{"formula": "RbAgF3", "sg": "Pm-3m", "xc": "LDA", "density of states within about 0.4 eV of the Fermi level [states/eV per atom]": 0.254}
{"formula": "Sn3Ge5", "sg": "P-43m", "case": "neutral Sn monovacancy (V_{Sn}), 32 atoms per supercell", "xc": "PBEsol", "density of states within about 0.4 eV of the Fermi level [states/eV per atom]": 0.284}
{"formula": "Si13C3", "sg": "Pm", "case": "substitutional Sb impurity at the Si site (Sb_{Si}) (site 11 of 13), 7.69% Sb-doped", "xc": "LDA", "density of states within about 0.4 eV of the Fermi level [states/eV per atom]": 0.205}
{"formula": "Hf2Zr3NbN6", "sg": "P2/m", "xc": "RPBE", "density of states within about 0.4 eV of the Fermi level [states/eV per atom]": 0.322}
{"formula": "LaRu2P2", "sg": "I4/mmm", "xc": "PBE", "density of states within about 0.4 eV of the Fermi level [states/eV per atom]": 0.501}
{"formula": "Ti6CN5", "sg": "P2/m", "case": "substitutional Pb impurity at the Ti site (Pb_{Ti}) (site 2 of 4), substituted fraction x = 1/12", "xc": "PBEsol", "density of states within about 0.4 eV of the Fermi level [states/eV per atom]": 0.412}
{"formula": "magnesium metal (Mg)", "sg": "Fm-3m", "case": "substitutional Sn (Sn_{Mg}), substituted fraction x = 1/27", "xc": "revTPSS", "remark": "doubtful: the k-mesh, or the interpolation on it, may be too coarse", "density of states within about 0.4 eV of the Fermi level [states/eV per atom]": 0.409}
{"formula": "Mo4S4SeTe3", "sg": "P3m1", "case": "substitutional Cl impurity at the S site (Cl_{S}) (site 3 of 4), 25% Cl-doped", "xc": "PBE+D3(BJ)", "density of states within about 0.4 eV of the Fermi level [states/eV per atom]": 0.297}